Simulation summary

- a rearranged form of bare C54-TiSi2(001), after adsorbing 0.6 O per nm², 1.57 nm² cell: r²SCAN+rVV10 (remark: a rebuilt layer, which a real surface needn't reach; from a provisional projection) mean ICOHP of the intact back bonds to Si, Ti before the modification (surface Si bonded to 1 O of the added atoms) -3.00 eV, mean ICOHP of the intact back bonds to Si, Ti after the modification (surface Si bonded to 1 O of the added atoms) -2.97 eV